Computed values

According to PBEsol, Ca2AsH (P4/nmm) has a computed smallest direct gap of 1.348 eV.

At the PBEsol level, trigonal MgZn2P2 (11-20) (P-3m1) (7.8 Å slab) shows an electron affinity of 3.74 eV.

At the r2SCAN level, tetragonal Sc3NiZn2 (1 1 0) (P4/mmm) (9.1 Å slab) shows a work function of 3.76 eV.

According to PBEsol, a substitutional nickel impurity at the cobalt site (Ni_Co) in tetragonal YCo2SiP (I4mm) (1 out of 10) has a substitution energy of 0.10 eV.

According to PBEsol, Ti4NiC2 (Cmcm) has a density of states within about 0.4 eV of the Fermi level of 0.600 states/eV per atom.

According to HISS, rhombohedral Ti6GaC (11-20) (R-3) (11.6 Å slab) has a density of states within about 0.2 eV of the Fermi level of 0.545 states/eV per atom.

According to HSE06, rhombohedral ordered Cd0.75Zn0.25S0.25Te0.75 (11-20) (R3m) (6.6 Å slab) has an electron affinity of 3.54 eV.

At the HSEsol level, monoclinic Y2CrMnO6 (0 1 0) (P21/c) (5.6 Å slab) (remark: not the ground state) shows a magnetic moment of 0.70 μB/atom.